When NiAl3 (P-6m2) is calculated with GGA-PBEsol (remark: doubtful), the mean Fermi velocity is 6.007 10⁵ m/s.
We ran revTPSS on hcp La ((10-10)-plane biaxial strain: -0.75%) (remark: doubtful) and found that its mean Fermi velocity is 2.977 10⁵ m/s.